First-principles data

Crystal & Space group & Case & Theory & Result \\
\hline
MgCu2SiTe4 & Amm2 & on the lattice of MgCu2GeTe4 & r2SCAN meta-GGA & N(E) within ~0.2 eV of E$_{F}$ 0.254 states/eV per atom \\
Y$_{4}$CoCuS$_{2}$ & No. 38 & (001)-plane biaxial strain: +3% & HSE06 hybrid DFT & N(E) within ~0.2 eV of E$_{F}$ 0.409 states/eV per atom \\
Co$_{4}$Ag$_{3}$ & No. 139 & lattice parameters set to Ir$_{4}$Ag$_{3}$ values & HSE06 hybrid DFT & N(E) within ~0.2 eV of E$_{F}$ 0.248 states/eV per atom; spin polarisation in the vicinity of the Fermi level -6.59 %; maximum atom-resolved spin moment 2.171 Bohr magnetons \\
Co$_{4}$NiCu$_{5}$ & No. 156 & - & DFT (PBEsol) & N(E) within ~0.2 eV of E$_{F}$ 0.789 states/eV per atom; spin polarisation in the vicinity of the Fermi level -56.44 %; maximum atom-resolved spin moment 1.669 Bohr magnetons \\
SrMgZnSb$_{2}$ & No. 36 & - & DFT (PBEsol) & N(E) within ~0.2 eV of E$_{F}$ 0.058 states/eV per atom \\
NiSn$_{2}$Bi & No. 11 & - & r2SCAN meta-GGA & N(E) within ~0.2 eV of E$_{F}$ 0.525 states/eV per atom \\
TiMn$_{2}$Se$_{6}$ & No. 164 & under 2 GPa pressure & r²SCAN+rVV10 & N(E) within ~0.2 eV of E$_{F}$ 0.307 states/eV per atom; spin polarisation in the vicinity of the Fermi level 63.52 %; maximum atom-resolved spin moment 3.353 Bohr magnetons \\
LaPtPb$_{2}$Si & No. 107 & -1.2% strain applied along the [110] axis & HSE12 & N(E) within ~0.2 eV of E$_{F}$ 0.236 states/eV per atom \\